Task: estimate the MACE-MPA-0 (machine-learned potential) result for TeSeO$_{6}$ in Pnn2.
Answer: formation enthalpy -0.68 eV atom⁻¹

Q: What does r²SCAN+D3(BJ) give for BiSeCl in P6$_{3}$mc?
A: The formation enthalpy is -0.79 eV atom⁻¹.

Task: estimate the r²SCAN+SOC result for GaBNAs in Pmc2$_{1}$.
Answer: formation enthalpy -0.22 eV atom⁻¹

Task: estimate the DFT-LDA result for V$_{3}$Pd$_{2}$ in I4/mmm.
Answer: formation enthalpy -0.23 eV atom⁻¹

Task: estimate the OFR2 result for ScNi$_{4}$Sb in F$\bar{4}$3m (remark: doubtful: it includes the strain energy of another functional's geometry).
Answer: formation enthalpy -0.36 eV atom⁻¹

Q: What does DFT (PBEsol) give for BaSO$_{4}$ in I4$_{1}$/amd?
A: The formation enthalpy is -2.31 eV atom⁻¹.
Experimentally, BaSO4 (baryte, Pnma) has a formation enthalpy of -1473.2 kJ/mol, or -2.5448 eV/atom.

Task: estimate the DFT-LDA result for W$_{3}$Mo in Pmm2 (remark: doubtful: it includes the strain energy of another functional's geometry).
Answer: formation enthalpy 0.11 eV atom⁻¹

Task: estimate the DFT (PBEsol) result for Ti$_{2}$NbCN$_{2}$ in Imm2.
Answer: formation enthalpy -1.43 eV atom⁻¹

Task: estimate the DFT (r2SCAN) result for Ti$_{5}$HfCN$_{5}$ in P3m1.
Answer: formation enthalpy -1.78 eV atom⁻¹

Task: estimate the PET-OMAD-S (machine-learned potential) result for BaSnS$_{3}$ in C2/m.
Answer: formation enthalpy -1.13 eV atom⁻¹

Task: estimate the rMS-RPBEl result for HfPt$_{4}$S$_{10}$ in C2/m (remark: doubtful: it includes the strain energy of another functional's geometry).
Answer: formation enthalpy -0.48 eV atom⁻¹

Task: estimate the DFT (PBEsol) result for K4Pd2SO5 in Cm.
Answer: formation enthalpy -0.85 eV atom⁻¹

Task: estimate the r²SCAN+rVV10 result for Ti2Ge in P4/nmm.
Answer: formation enthalpy -0.67 eV atom⁻¹

Q: What does DFT-LDA give for Ca$_{2}$HgSi in Fm$\bar{3}$m?
A: The formation enthalpy is -0.57 eV atom⁻¹.

Task: estimate the vdW-DF3-opt1 result for BaMgSeS in Pmm2.
Answer: formation enthalpy -1.81 eV atom⁻¹

Task: estimate the DFT-LDA result for LiHfIrSi in F$\bar{4}$3m.
Answer: formation enthalpy -0.88 eV atom⁻¹